DFT results

crystal	symmetry	functional	result	lab value
wurtsalt ZrZnN₂	-	a calculation of effective masses (r2SCAN on HSE06's structure, without spin-orbit coupling)	absolute CBM offset between spin channels 0.00 eV; vertical energy gap from the conduction band edge to the next band up 2.21 eV; minimum energy spacing between the highest and second-highest valence bands near the band edge 0.00 eV; m_h* along the lightest direction 0.46 mₑ; m_h* along the heaviest direction 1.65 mₑ; splitting between the spin-up and spin-down valence band maxima 0.00 eV	-
PtNaAsS₂	Pca2₁, No. 29	r2SCAN	absolute CBM offset between spin channels 0.00 eV; vertical energy gap from the conduction band edge to the next band up 0.50 eV; minimum energy spacing between the highest and second-highest valence bands near the band edge 0.00 eV; m_h* along the lightest direction 1.63 mₑ; m_h* along the heaviest direction 16.25 mₑ; splitting between the spin-up and spin-down valence band maxima 0.00 eV	-
GaBeSiN₃	Pna2₁, No. 33	a calculation of effective masses (r2SCAN on HSE06's structure, without spin-orbit coupling)	absolute CBM offset between spin channels 0.00 eV; vertical energy gap from the conduction band edge to the next band up 0.78 eV; minimum energy spacing between the highest and second-highest valence bands near the band edge 0.00 eV; m_h* along the lightest direction 1.20 mₑ; m_h* along the heaviest direction 3.84 mₑ; splitting between the spin-up and spin-down valence band maxima 0.00 eV	-
cinnabar-type HgTe	-	r2SCAN	absolute CBM offset between spin channels 0.00 eV; vertical energy gap from the conduction band edge to the next band up 1.80 eV; minimum energy spacing between the highest and second-highest valence bands near the band edge 0.11 eV; m_h* along the lightest direction 0.70 mₑ; m_h* along the heaviest direction 1.49 mₑ; splitting between the spin-up and spin-down valence band maxima 0.00 eV	HgTe (F-43m): hole mass = 0.5 m_e (density-of-states)
8H-SiC	-	a calculation of effective masses (r2SCAN on HSE06's structure, without spin-orbit coupling)	absolute CBM offset between spin channels 0.00 eV; vertical energy gap from the conduction band edge to the next band up 0.35 eV; minimum energy spacing between the highest and second-highest valence bands near the band edge 0.00 eV; m_h* along the lightest direction 1.18 mₑ; m_h* along the heaviest direction 1.45 mₑ; splitting between the spin-up and spin-down valence band maxima 0.00 eV	SiC (4H, P63mc): hole mass = 1 m_e (density-of-states)
Be7Si11C4N14	Pmc21	a calculation of effective masses (r2SCAN on HSE06's structure, without spin-orbit coupling)	absolute CBM offset between spin channels 0.00 eV; vertical energy gap from the conduction band edge to the next band up 0.12 eV; minimum energy spacing between the highest and second-highest valence bands near the band edge 0.13 eV; m_h* along the lightest direction 0.44 mₑ; splitting between the spin-up and spin-down valence band maxima 0.00 eV; splitting between the top two valence bands at the VBM 0.21 eV	-
Be₃MgS₄	P3m1, No. 156	a calculation of effective masses (r2SCAN on HSE06's structure, without spin-orbit coupling)	absolute CBM offset between spin channels 0.00 eV; vertical energy gap from the conduction band edge to the next band up 1.74 eV; minimum energy spacing between the highest and second-highest valence bands near the band edge 0.00 eV; m_h* along the lightest direction 1.09 mₑ; splitting between the spin-up and spin-down valence band maxima 0.00 eV; splitting between the top two valence bands at the VBM 0.00 eV	-
DyLuCu2O4	P2/m	r2SCAN	absolute CBM offset between spin channels 0.00 eV; vertical energy gap from the conduction band edge to the next band up 0.99 eV; minimum energy spacing between the highest and second-highest valence bands near the band edge 0.01 eV; m_h* along the lightest direction 2.19 mₑ; m_h* along the heaviest direction 8.58 mₑ; splitting between the spin-up and spin-down valence band maxima 0.00 eV	-
BiAsO₄	I4₁/amd, No. 141	a calculation of effective masses (r2SCAN on HSE06's structure, without spin-orbit coupling)	absolute CBM offset between spin channels 0.00 eV; vertical energy gap from the conduction band edge to the next band up 0.18 eV; minimum energy spacing between the highest and second-highest valence bands near the band edge 0.00 eV; m_h* along the lightest direction 0.69 mₑ; m_h* along the heaviest direction 5.61 mₑ; splitting between the spin-up and spin-down valence band maxima 0.00 eV	-